{"compound": "PtPd3Se8", "space_group": "C2/m, #12", "system": "sheet, 2 monolayers", "method": "r2SCAN meta-GGA", "work function [eV]": 5.09}